First-principles data

TiN (Fm-3m), type A step edge (close-packed, square-microfaceted) on the titanium-terminated (111) face, unreconstructed single-layer step, vicinal (112) surface, terrace width 6.9 Å, most stable edge termination in PBEsol at mid-range chemical potentials, lowest-coordinated atom 3-fold N, excess of 1.3 N atoms per period relative to bulk plus terraces
functional: PBEsol
remark: the same calculation in r2SCAN+rVV10 missed its lab check; the unreconstructed terrace may be unstable against steps
formation energy per step period at the center of the chemical potential range bounded by the pure elements: -671 meV
E_step per unit length (μ midway between the pure-element limits): -225.2 meV/Å
step formation energy per period in the Ti-rich limit (μ_Ti of pure Ti): 1921 meV
step formation energy per period in the N-rich limit (μ_N of pure N): -3262 meV